DFT results

## surface-methylated a-SiO$_{2}$ mimicking SiOCH (per nm²: 2.8 Si-CH$_{3}$, 1.4 OH) with O-MoOCl$_{3}$* grafted by reaction of MoOCl$_{4}$ at O-H* (byproduct HCl), H2 adsorbed, 1.45 nm² cell, gas at 10 Pa
transition-state theory on ωB97M-V//r²SCAN+rVV10 results
remark: not checked against measurements; one patch of a glass that a learned potential made; the reference surface relaxed to a lower form; the slab may have a lower form
log10 of the equilibrium fractional coverage by the intact molecule, ignoring reactions (250 °C): -7.2